| Formula | Space group | Case | Theory | Result |
|---|---|---|---|---|
| tetragonal Ta$_{5}$NbSi$_{4}$ | P4/m | - | DFT-r2SCAN | average volume per atom 16 A^3/atom |
| LiY2RuO6 | C2/m | at 10 GPa | DFT-HSE06 | cell length a 9.299 Å; lattice constant b 5.202 Å; c 5.320 Å; volumetric mass density 6.039 g/cc; average distance from each atom to its closest neighbor 1.966 Å; distance from oxygen to the closest atom in its first coordination shell 1.907 Å |
| tetragonal FePt$_{2}$Ni | P4/mmm | - | r2SCAN+SOC | near-Fermi-level density of states (DOS, window half-width ≈ 0.2 eV) 0.600 states/eV per atom; largest atomic spin magnetic moment 3.433 Bohr magnetons; maximum absolute local orbital moment 0.085 Bohr magnetons |
| monoclinic Bi$_{4}$S$_{3}$Te$_{3}$ | Cm | (0001) in-plane biaxial strain of -3% | r2SCAN+D3(BJ) | maximum first-shell Te–neighbour separation r$_{max}$ 2.999 Å; perpendicular strain ε$_{⊥}$ along the (0001) normal 3.159 % |
| monoclinic La$_{2}$ScLuO$_{6}$ | Pm | - | DFT-PBEsol | mean bond length between the Sc site and its 7 nearest neighbours 2.400 Å |
| trigonal magnesium hexafluorogermanate | P-31c | - | DFT-PBEsol | average volume per atom 12 A^3/atom |
| orthorhombic LaMn$_{2}$Si$_{2}$N | Cmmm | ε_[100] = +1%, uniaxial | MACE-MPA-0 (machine-learned potential) | average volume per atom 14 A^3/atom |
| triclinic Zn$_{6}$S$_{2}$Te$_{3}$Se | P1 | under 2 GPa pressure | DFT-r2SCAN | average volume per atom 24 A^3/atom |